{"formula": "K3VSe4", "sg": "I-43m, #217", "case": "in the Tl3VSe4 lattice", "xc": "DD-r2SCANH", "calculated minimum direct band gap [eV]": 2.668}
{"formula": "MgAcGeBr", "sg": "R-3m, #166", "xc": "HSE06+D3(BJ)", "calculated minimum direct band gap [eV]": 1.530}
{"formula": "Be4IrGa", "sg": "F-43m, #216", "xc": "DFT-HSE06", "calculated minimum direct band gap [eV]": 1.066}
{"formula": "InAlSb2", "sg": "P3m1", "case": "-0.75% biaxial strain in the (0001) plane", "xc": "GW (G₀W₀@PBEsol)", "calculated minimum direct band gap [eV]": 0.944}
{"formula": "CaCdAl8O14", "sg": "C2, #5", "case": "uniaxial strain ∥ [010]: +1.5%", "xc": "DFT-HSE06", "calculated minimum direct band gap [eV]": 5.107}
{"formula": "La2Hf2O7", "sg": "C2/m, #12", "xc": "DFT-PBEsol", "calculated minimum direct band gap [eV]": 4.240}
{"formula": "AcInTe2", "sg": "P2_1/m, #11", "xc": "DFT (LDA)", "calculated minimum direct band gap [eV]": 1.384}
{"formula": "SiSe", "sg": "Cmc2_1, #36", "xc": "DFT-r2SCAN", "calculated minimum direct band gap [eV]": 0.780}
{"formula": "SrO", "sg": "F-43m, #216", "case": "in the BaO lattice", "xc": "mBJ", "calculated minimum direct band gap [eV]": 4.937, "experiment": "unstrained SrO (NaCl type, Fm-3m): smallest direct gap = 5.79 eV (single crystal, 2 K, direct gap at X point)"}
{"formula": "Ca5B3O9F", "sg": "Cm", "xc": "DFT (LDA)", "calculated minimum direct band gap [eV]": 4.093}
{"formula": "ZnO", "sg": "P42/mnm", "case": "+2.4% uniaxial strain along [001]", "xc": "B1WC", "calculated minimum direct band gap [eV]": 2.250, "experiment": "unstrained ZnO (wurtzite, P63mc): band gap = 3.37 eV (bulk)"}
{"formula": "CdZn3W4O16", "sg": "P2, #3", "case": "+2% (100) biaxial strain", "xc": "DFT-HSE06", "calculated minimum direct band gap [eV]": 4.527}
{"formula": "CdAl4As4Se", "sg": "R3m", "xc": "DFT-HSE06", "calculated minimum direct band gap [eV]": 2.383, "hole eff. mass (directional harmonic avg.) [m_e]": 0.302}
{"formula": "AlB4N5", "sg": "I-4", "case": "at 8 GPa", "xc": "DFT-r2SCAN", "calculated minimum direct band gap [eV]": 5.249}
{"formula": "Y2GeMoO8", "sg": "I-4, #82", "xc": "DFT-HSE06", "calculated minimum direct band gap [eV]": 4.170}
{"formula": "RbAg2AuS2", "sg": "C2/m, #12", "case": "-0.8% (010) biaxial strain", "xc": "MVS", "calculated minimum direct band gap [eV]": 2.498}